Within r²SCAN, iron rhodium silicide (Fe3Rh3Si2) (P-4m2, #115) is found to have a highest magnetic moment on any atom of 3.21 Bohr magnetons, a magnetization of 1.23 T, an unsigned degree of spin polarisation at EF of 37 % and an energy gain of the FM state over the most stable alternative spin configuration of 19 meV per magnetic atom.
Within r²SCAN, the Y-Fe-Co compound YFeCo4 (Cmmm, #65) is found to have a highest magnetic moment on any atom of 2.87 Bohr magnetons, a magnetization of 1.24 T, an unsigned degree of spin polarisation at EF of 67 % and an energy gain of the FM state over the most stable alternative spin configuration of 163 meV per magnetic atom.